ωB97M-V//r²SCAN+rVV10 predicts that the etch step (*Br)(*P)GaBr2 → the surface without it + GaBr3(g) (GaBr3 leaving; once the site has reacted with 3 Br2) on clean GaP(110) (1.25 nm² cell) (remark: not checked against measurements; no saddle was found) has an energy barrier of 1.16 eV and an overall barrier including desorption (largest rise from any state to a later one) of 1.16 eV.

r²SCAN on r²SCAN+rVV10 geometries gives an O atom (bonded to H and C; donating an H bond to O) of intact adsorbed hexafluoroacetylacetone (enol) on clean anatase TiO2(101) (coverage 0.86 per nm²) (remark: at best metastable, as a reacted form is lower) a Bader charge on O in the ground state of -1.19 e, a final-state partial charge on O from Bader analysis, including the charge of the core hole of -0.74 e and a number of electrons gained by the adsorbate on core-hole formation from Bader analysis, which overestimates the charge transfer of 0.24.

r²SCAN+rVV10 predicts that the etch step (*O)SiF(CH3)2 + HCl(g) → *OH + SiClF(CH3)2(g) (HCl breaking the last Si-O back bond) on single-silanol-terminated (101) surface of α-cristobalite SiO2 with a hydroxyl density of 4.9 nm⁻² (1.63 nm² cell) (remark: this method missed its lab check on barriers) has an activation energy from the adsorbed state of 1.20 eV, an ETS (relative to separated reactants) of 0.80 eV and an energy barrier for the back reaction from the adsorbed product complex of 0.87 eV.

PBEsol ΔSCF on r²SCAN+rVV10 geometries gives a Ta atom (in Cl4Ta; bonded to 4 Cl, and to 2 O of the surface) of the adsorbed product of the step O-H* + TaCl5 → O-TaCl4* + HCl on OH-terminated amorphous HfO2 (6.7 OH nm⁻²) (coverage 0.84 per nm²) (remark: its lab check passed, but had no case like this; one small patch, and a learned potential made the glass; its calibration, in a metal, may not carry over; the product may have lower forms; less sure for a transition metal in a compound) a binding energy Eb of the tantalum 4f7/2 level with respect to the vacuum level of the surface without adsorbates (calibrated to one measured line) of 30.56 eV.

HSE06 on r²SCAN geometries gives a Ga atom (bonded to 4 O; 2.93 Å from the defect) at interstitial H (charge -1; as H on metal; nearest metals In at 1.8 Å, Zn at 2.5 Å, Ga at 2.9 Å, In at 3.1 Å and Ga at 3.1 Å) in a-InGaZnO4 model prepared by cooling at 3 K/ps (remark: such values missed their lab check; a learned potential made the glass; usually not the lowest form at this charge; includes a lasting rearrangement of the glass) a ⁷¹Ga quadrupolar coupling constant C_Q of 12.1 MHz.

r²SCAN + Landauer transport predicts that Co substituting for Ti at the (101) twin boundary in C54 TiSi2 (2.49 solute atoms per nm², with a the shortest axis and c the longest) (remark: this method missed its lab check on pure metals' clean boundaries; may not be converged) has a segregation-induced change in GB specific resistance of 1.57 fΩ m², a Sharvin-corrected specific resistance of 2.55 fΩ m², a mean electron reflection probability of 62.2 % and an areal Landauer conductance of 0.2435 ×10¹⁵ S/m².

r²SCAN+rVV10 predicts that O vacancy close to the GaN(0001)/Al2SiO5 interface (2.4 Å into the amorphous Al2SiO5 from interface 1, the Ga face, (0001), of GaN against Al2SiO5, total charge 0, reaction: Si-Si + H2 → Si-H + H-Si) (remark: one path at one site in one model; the reactants have a lower arrangement; not checked against measurements) has an IS energy referenced to the separated reactants, neutral site and gas-phase H2 of 1.03 eV.

PBEsol + Kubo-Greenwood predicts that random substitution of rhodium by titanium in Rh in Fm-3m, no. 225 (5.8 per 100 lattice sites, atoms at rest, averaged over directions) has a ρ_res of 16.0 μΩ·cm and a residual electrical resistivity normalized by defect concentration of 2.8 μΩ cm per % of sites.

G0W0@ωB97X-D3(BJ)//ωB97X-D3(BJ) predicts that gaseous SiH2(OEt) (name: ethoxodihydridosilicon) (remark: not checked against measurements) has a negative of the energy of occupied level 13 relative to vacuum, counted from the highest, degenerate levels grouped of 20.9 eV, a negative of the energy of occupied level 14 relative to vacuum, counted from the highest, degenerate levels grouped of 24.5 eV and a negative of the energy of occupied level 15 relative to vacuum, counted from the highest, degenerate levels grouped of 31.3 eV.

r2SCAN gives a Sc substitutional on Al complexed with a Ti substitutional on Al in wurtzite AlN in P6_3mc, no. 186 (in its lowest form at each charge) (remark: not checked against measurements) a relaxation volume ΔV_rel of the -1 charge state, Fermi energy at the valence band edge of 13.1 Å3, a relaxation volume for q = -1, EF at the CBM of 6.4 Å3, a linear strain dependence of the formation energy under in-plane biaxial tension on (001), defect charge -1, Fermi level pinned at the valence band edge of -501 meV/%, a minimum ∂E_form/∂ε over orientations, uniaxial tension along [100] with lateral relaxation, charge state -1, Fermi level at Ev of -181 meV/% and a formation energy change per unit tensile strain under [100] uniaxial stress, highest value over orientations, q = -1, EF at the valence band maximum of -175 meV/%.

HSE06 gives a Si atom (bonded to 1 F at 1.57 Å and 3 O at 1.61 to 1.64 Å; bonded to the added F; 5.8 Å into the amorphous SiO2 from the other interface) at an O vacancy with added 2 F (charge 0; 5.3 Å into the amorphous SiO2 from the interface) in a stack of model 2 of an amorphous SiO2 film on amorphous InGaZnO4 (remark: one small model of the interface) a q_Si (IAO, ground state) of 1.90 e.

r2SCAN predicts that polar orthorhombic (Pca21) HfO2 with Be on 3.12% of the cation sites and compensating vacancies on 1.56% of the O sites (clamped to the polar phase's (111) plane at 0% biaxial strain, in its own lowest orientation, one quasi-random Hf31BeO63 cell) (remark: not checked against measurements) has a minimum pseudocubic lattice parameter of 5.041 Å, an intermediate pseudo-cubic cell parameter of 5.042 Å and a longest pseudocubic lattice parameter of 5.254 Å.

RPBE//rev-vdW-DF2 predicts that adsorbed CH3O on Ru(0001) with preadsorbed F at 11.8 atoms/nm² (1.02 nm² cell) (remark: the same calculation in rev-vdW-DF2 missed its lab check on clean surfaces) has an E_f [CH4(g)/H2O(g)/H2(g) reference] of 1.89 eV and a change in adsorbate binding energy from the clean surface (positive = weakened, negative = strengthened) of 0.71 eV.

DLPNO-CCSD(T)/CBS//B3LYP-D4 plus ωB97M-V/SMD solvation gives the aqueous cleavage of the Si-N bond of Si(OH)2F-NHSiH3 (a cluster model of silicon nitride) by HF with HCl (3 further explicit waters, etchant at 1 mol/L, its parts already together, associative path) (remark: this method missed its lab check; ωB97M-V's Si-N barriers are far below those from measured etch rates) a free energy of activation ΔG_act (25 °C, max. rise from reactants or any prior minimum) of 32.2 kJ mol⁻¹ and a lg(k/s⁻¹) per bond from Eyring theory at 25 °C and c(preassociated etchant) = 1 mol/L of 7.1.

r2SCAN predicts that Ge3N4 in P6_3/m, no. 176 (β-Si3N4-type structure, in tension along [0001], other stresses relaxed) has a ΔV/V0 at 15% tensile strain of 7.8 %, a ΔV/V0 at 17.5% tensile strain of 8.8 %, a ΔV/V0 at 20% tensile strain of 8.9 %, a ΔV/V0 at 22.5% tensile strain of 9.1 % and a ΔV/V0 at 25% tensile strain of 9.0 %.

ωB97M-V//ωB97X-D3(BJ) gives the ligand redistribution SiH3Br(g) + AlH3(g) → SiH4(g) + AlH2Br(g) an Eckart tunnelling correction κ for the highest-energy TS at 100 °C of 1, an Eckart tunnelling correction κ for the highest-energy TS at 200 °C of 1, an Eckart tunnelling correction κ for the highest-energy TS at 300 °C of 1 and an Eckart tunnelling correction κ for the highest-energy TS at 400 °C of 1.